Calculated properties

compound & system & method & remark & C_Q(¹⁷O) [MHz] & asymmetry η_Q of the quadrupole coupling tensor \\
\hline
InGaZnO4 in a low-density amorphous state at 5.53 g/cm³ & O atom (of a hydroxyl; neighbours Zn at 2.05 Å (which has 4 O), In at 2.12 Å (5 O); H at 0.967 Å; 0.97 Å from the defect) at interstitial H (charge +1; as a hydroxyl; nearest metals In at 2.5 Å, Zn at 2.6 Å, Zn at 2.8 Å, Ga at 2.9 Å and Zn at 3.2 Å) & HSE06 on r2SCAN geometries & such values missed their lab check; a learned potential made the glass & -6.33 & 0.56 \\